DFT results

the reaction CH3CH2I* → CH2CH2I* + H* on Ru(0001) precovered with 9.8 CO per nm², 1.02 nm² cell; harmonic transition-state theory on r²SCAN+rVV10//rev-vdW-DF2 (remark: the same calculation in rev-vdW-DF2 missed its lab check on clean surfaces' barriers; only an estimate, as no saddle converged; further bonds break past the saddle); decadic logarithm of the forward rate coefficient in s⁻¹ at 200 °C 1.2; decadic logarithm of the forward rate coefficient in s⁻¹ at 300 °C 3.1; decadic logarithm of the forward rate coefficient in s⁻¹ at 400 °C 4.4
am-Ga2O3, O atom (bonded to 3 Ga; 2.75 Å from the defect) at interstitial H (charge +1; as a hydroxyl; nearest metals Ga at 2.4 Å, Ga at 2.7 Å, Ga at 3.1 Å, Ga at 3.3 Å and Ga at 3.3 Å); DFT (r2SCAN) (remark: not checked against measurements; a learned potential made the glass; without the cell's charged background, about 0.2 eV higher per unit of positive charge; with the core hole its sign may differ); O 1s BE shift (initial state only) vs. mean O BE of the defect-free film 0.32 eV; defect-induced initial-state shift in the O 1s binding energy of the same atom 0.01 eV
B diffusion along the Σ13 (431)[-111] STGB in bcc Mo; DFT-PBEsol (remark: the same calculation in r2SCAN missed its lab check); interstitial B migration energy along [-111] 0.85 eV; interstitial B migration energy along [2-57] 2.61 eV
protolytic elimination of CH4 from AlH(CH3)Cl + H2 to form AlH2Cl in the gas phase; r²SCAN-D4//ωB97X-D3(BJ); reaction enthalpy ΔHr (298 K) -4.3 kJ/mol
rhombohedral bismuth(III) selenide (space group R-3m, no. 166), antimony dopant on a bismuth site, dopant-favourable growth limit, (Δμ_Sb, Δμ_Bi) = (0, -0.37) eV with respect to the elements; r²SCAN+rVV10 with HSE06 band edges (remark: not checked against measurements); charge-state 0 formation energy (EF at the VB maximum) 0.04 eV; defect formation energy with EF halfway between the VBM and CBM 0.04 eV
clean rutile SnO2 (110) surface, ordered monolayer of the thiol C11H24OS (R-SH → RS* + H*, R = 11-hydroxyundecyl, H* on a surface anion), 4.66 molecules/nm², 2 per cell; rev-vdW-DF2 (remark: not checked against measurements; sensitive to the slab's thickness); average reaction energy per adsorbate (uncoated surface and gas as reference, negative = favourable) -2.18 eV; energy change per unit area on reaction of the gas with the uncoated surface (negative if energy is released) -10.2 eV/nm²
aqueous conversion of [Al(C6H15NO3)(H2O)5]³⁺ (octahedral, singlet, ligand bound by 1 alcohol O, protonated at alcohol O ×2 and amine N) to [Al(C6H16NO3)(OH)(H2O)4]³⁺ (octahedral, singlet, ligand bound by 1 alcohol OH, protonated at alcohol O ×2, amine N and coordinated alcohol O), balanced by liquid water; ligand, in any protonation state: triethanolamine; ωB97M-V/SMD//B3LYP-D4 with no outer waters (remark: not checked against measurements); standard Gibbs free energy change at 25 °C 9.3 kJ/mol
GaN (space group F-43m), in tension along [100], other stresses relaxed; DFT (r2SCAN); smallest Christoffel matrix eigenvalue ρv² over all directions at 25% tensile strain 7.1 GPa; smallest Christoffel matrix eigenvalue ρv² over all directions at 32.5% tensile strain 1.2 GPa
c-[CH2CH2CH2CHCH] adsorbed on NiAl(100) with Al termination; detailed balance with unit sticking on r²SCAN+rVV10//rev-vdW-DF2 (remark: the same calculation in rev-vdW-DF2 missed its lab check on binding energies); common logarithm of the desorption rate coefficient k_des in s⁻¹ at 200 °C -2.5; common logarithm of the desorption rate coefficient k_des in s⁻¹ at 300 °C 1.0; common logarithm of the desorption rate coefficient k_des in s⁻¹ at 400 °C 3.5
a-InGaZnO (In:Ga:Zn = 5:1:3), In atom (bonded to 6 O; 3.61 Å from the defect) at an O vacancy holding one H (charge -1; as H on metal; the missing O was bonded to 1 In, 1 Ga and 1 Zn; nearest metals Zn at 1.5 Å, In at 2.1 Å, Ga at 2.5 Å, Zn at 3.3 Å and Zn at 3.4 Å); DFT (r2SCAN) (remark: such values missed their lab check, which had only other elements; a learned potential made the glass; it may ionize in a larger cell; metals trap two of the electrons, and in HSE06 such forms are almost never as stable as charge +1; the sign means little, as η is near 1); ¹¹⁵In NQCC (C_Q) 119 MHz; electric-field-gradient (EFG) asymmetry η 0.95
diamond cubic Si (space group Fd-3m), Bi on Si's site next to Zn on Si's site, charge 0, spin 1/2, about Cs symmetry, nucleus: Si with 3 Si at 2.33 to 2.34 Å and 1 Zn at 2.44 Å, with the most spin; hybrid DFT (HSE06) (remark: probably depends on the cell's size; the isotropic part lacks core polarization); ²⁹Si principal hyperfine coupling constant (smallest in magnitude) -37.1 MHz; ²⁹Si principal hyperfine coupling constant (intermediate in magnitude) -37.3 MHz; largest-magnitude principal component of A(²⁹Si) -137 MHz
3C-SiC (space group F-43m), C on Si's site next to O on C's site, 3C polytype, charge +1, spin 1/2, about C3v symmetry, nucleus: O with 3 Si at 1.84 Å, part of the defect, 2.77 Å from the atom with the most spin; DD-PBE0 on HSE06 geometries; ¹⁷O A_iso -47.4 MHz; ¹⁷O anisotropic hfi parameter (A∥ − a)/2 -0.73 MHz; eQV_zz/h at the ¹⁷O nucleus 6.67 MHz; atomic spin population (Voronoi partitioning) 0.015 electrons
oxygen-deficient Y-doped rutile TiO2 (2 Ti-site Y and 1 O vacancy in 8 f.u.), lowest arrangement found, (110) film clamped to the lattice of SnO2, space group Imm2, the ideal rutile cell's axes a ≤ b; DFT-PBEsol (remark: not checked against measurements; for one orientation of the dopants; the film keeps a shear from its dopants' order; undoped rutile TiO2 comes out much too soft; includes local shifts around the defects); ionic polarisation using formal charges 11.6 μC cm⁻²
H-terminated Ge(110) (one H per surface Ge atom), etch step (*Ge)(*GeH)2Ge• + CF4(g) → (*Ge)(*GeH)2GeF + CF3(g) (the dangling bond taking F from CF4), in-plane cell area of 1.36 nm²; transition-state theory on HSE06-D3(BJ)//r²SCAN+rVV10 (remark: this method missed its lab check on barriers; semilocal DFT tends to lower or remove radicals' barriers); log10 of the elementary-step rate per free surface site in s⁻¹ from the gas at p = 1 Torr and T = 25 °C -24.1; log10 of the elementary-step rate per free surface site in s⁻¹ from the gas at p = 1 Torr and T = 250 °C -12.2; log10 of the elementary-step rate per free surface site in s⁻¹ from the gas at p = 1 Torr and T = 600 °C -5.6; common logarithm of the rate coefficient in s⁻¹ for crossing the barrier from the adsorbed state at 25 °C -15.7
SiO2(101) (α-cristobalite, single SiOH: 4.9 nm⁻²), C atom (in C12H14Y; bonded to H, 2 C and Y; one of 8 alike) of the adsorbed product of the step O-H* + Y(MeCp)3 → O-Y(MeCp)2* + MeCpH, surface coverage 0.61 nm⁻²; HSE06 ΔSCF on r²SCAN+rVV10 geometries (remark: its lab check passed, but had no case like this; the product may have lower forms); C 1s BE (vs. E_vac of the adsorbate-free surface, one-point calibration to experiment) 289.22 eV
monoclinic hafnia, complex formed by a calcium dopant on a hafnium site and the fluorine interstitial, total magnetic moment 1 μB for q = -2 and 0 μB for q = -3, metastable configuration at q = -2; DFT (r2SCAN) (remark: one charge is never the lowest (negative U); such values missed their lab check); ħω_eff, charge state q = -2, along the -2/-3 configuration coordinate 29 meV; relaxation energy in charge state -3, from the equilibrium geometry of charge state -2 1.59 eV; S (q = -3, from the q = -2 geometry) 45; ħω_eff, charge state q = -3, along the -2/-3 configuration coordinate 32 meV; free-to-bound emission linewidth at 0 K (electron capture in charge state -2) 0.62 eV
W solute atom in the Σ9 (221)/[1-10] symmetric tilt GB of face-centred cubic Ir, 1 solute atom per 0.89 nm²; DFT-PBEsol (remark: only its sign in r2SCAN was checked against measurements); ΔW_sep per solute atom (Rice-Wang), solute at the most stable site of either fracture surface, negative for embrittlement -0.19 eV
a-HfO2 on monolayer MoS2, Hf atom (bonded to 6 O at 2.07 to 2.21 Å; 2.1 Å from the defect's centre; 5.3 Å into the amorphous HfO2 from the interface) at an O vacancy (charge 0; 5.1 Å into the amorphous HfO2 from the interface) in a stack; HSE06 on HSE06+D3(BJ) geometries (remark: one small model of the interface); ground-state intrinsic atomic orbital (IAO) charge on the hafnium atom 1.24 e
surface reaction NO(a) → N(a) + O(a) on Si-terminated HfSi(210), indexed with b < c < a; rev-vdW-DF2; TS N···O distance (bond cleavage) 1.89 angstrom; absolute value of the transition-state imaginary frequency, frozen slab 476 cm-1; net charge on the adsorbate at the saddle point (Bader partitioning) -2.16 e; zero-point vibrational energy correction to the forward reaction barrier -0.05 eV
amorphous InGaO_x (In/Ga = 1/5), O atom (bonded to 3 Ga; 2.96 Å from the defect) at an O vacancy (charge +2; the missing O was bonded to 1 In and 2 Ga; nearest metals Ga at 2.2 Å, Ga at 2.4 Å, Ga at 2.8 Å, Ga at 2.8 Å and In at 2.9 Å); DFT (r2SCAN) (remark: not checked against measurements; a learned potential made the glass; without the cell's charged background, about 0.2 eV higher per unit of positive charge; with the core hole its sign may differ); O 1s BE shift (initial state only) vs. mean O BE of the defect-free film 0.13 eV; defect-induced initial-state shift in the O 1s binding energy of the same atom 0.34 eV
bare Rh(111), surface Rh atom (bonded to 9 Rh, and to N of the adsorbate; 0.1 Å above the adsorbate-free surface's top heavy atom; one of 2 alike) beside the adsorbed product of the step SiMe3(NMe2) → SiMe3* + NMe2*, coverage 1.01 per nm²; r²SCAN ΔSCF on r²SCAN+rVV10 geometries (remark: its lab check passed, but had no case like this; the product may have lower forms); Rh 3d5/2 core-level binding energy relative to EF (calibrated against one experimental peak) 307.16 eV; Rh 3d5/2 CLS relative to the substrate component -0.06 eV; initial-state term of ΔEB(Rh 3d5/2) relative to the substrate line -0.23 eV; Rh 3d5/2 XPS shift due to final-state effects, measured from the substrate's own peak 0.17 eV
the reaction Hf(NH3)Cl2* → Hf(NH3)Cl* + Cl* on Hf/N-terminated HfN(100); RPBE//rev-vdW-DF2 (remark: this method puts whole depositions too far uphill); reaction energy relative to isolated adsorbed species, without coadsorbate interactions 0.61 eV
cubic diamond (carbon), substitutional oxygen impurity, net spin moment: 1 μB for charge +1, 0 μB for charge 0; hybrid DFT (HSE06) (remark: the spin is unsure; may be a broken-symmetry spin state); mass-weighted structural difference ΔQ = (Σ mi ΔR_i²)^½ between charge states +1 and 0 1.57 amu^½ Å; maximum ionic displacement between the +1 and 0 charge states 0.29 angstrom
amorphous In-Ga-Zn oxide (In:Ga:Zn = 1:3:2), Zn atom (neighbours O at 1.97, 2.02 and 2.12 Å; H at 1.61 Å; nearest metal Ga at 2.86 Å; 1.61 Å from the defect) at an O vacancy holding two H (charge 0; as two H on metals; the missing O was bonded to 1 Ga and 3 Zn; nearest metals Zn at 1.7 Å, Zn at 2.0 Å, Ga at 2.3 Å, Zn at 2.9 Å and Ga at 3.2 Å); HSE06 on r²SCAN geometries (remark: such values missed their lab check; a learned potential made the glass; the sign means little, as η is near 1); ⁶⁷Zn quadrupolar coupling constant C_Q -22.6 MHz; electric-field-gradient (EFG) asymmetry η 0.93